Crystal & Symmetry & Theory & Volume per atom [Å^3/atom] \\
\hline
NiFeCrO$_4$ spinel & P4$_1$22, tetragonal & r2SCAN+U & 10.2 \\
CsRb$_2$Ag$_2$Cl$_7$ & I4/mmm, tetragonal & r2SCAN+rVV10 & 28.1 \\
ZrRuZn11 & C2/m & r²SCAN & 14.7 \\
Ba$_2$CaPt$_4$Sn$_3$ & P-4m2, tetragonal & r²SCAN & 25.0 \\
Cs$_2$ScI$_5$ & I4mm, tetragonal & r2SCAN+rVV10 & 49.0 \\
RbNa$_2$AlF$_6$ & P2$_1$/c, monoclinic & r²SCAN & 13.9 \\
Pd16B3 & C2/c & r²SCAN & 13.9 \\
BaAg$_2$AuIn & Imm2, orthorhombic & r²SCAN & 25.4 \\
AgCo(SeO$_4$)$_2$ & C2/m, monoclinic & r2SCAN+U & 13.3 \\
YCoH$_4$ & Cmcm, orthorhombic & r²SCAN & 8.2 \\
Gd$_3$SiSe$_2$ & Immm, orthorhombic & r2SCAN+rVV10 & 24.9 \\
HgIn$_3$F$_3$ & P2$_1$/m, monoclinic & r2SCAN+rVV10 & 20.8 \\
Tl$_3$BiSn$_2$Te$_6$ & C2/m, monoclinic & r2SCAN+rVV10 & 33.0 \\
ZrPtH & P4/nmm & r²SCAN & 13.3 \\
Nb$_2$V$_3$Ga & P6$_3$/mmc, hexagonal & r²SCAN & 15.0 \\
MgIr$_5$ & R32, rhombohedral & r²SCAN & 14.3 \\
NaLi$_3$FeH$_6$ & R-3m, rhombohedral & r²SCAN & 9.3 \\
Sr$_{19}$Cu$_{19}$O$_{41}$ & Cmmm, orthorhombic & r²SCAN & 13.0 \\
KLiFeCl4 & P21 & r2SCAN+U+rVV10 & 22.8 \\
ThPuS$_2$ & R-3m, rhombohedral & r²SCAN & 22.9 \\
Pd5Zn2As & Pbam & r²SCAN & 14.6 \\
CaAg$_9$Bi$_2$ & R-3m, rhombohedral & r²SCAN & 21.1 \\
NiAgZn$_4$ & C2/m, monoclinic & r²SCAN & 13.7 \\
CePuAs$_2$ & P4/mmm, tetragonal & r2SCAN+rVV10 & 26.9 \\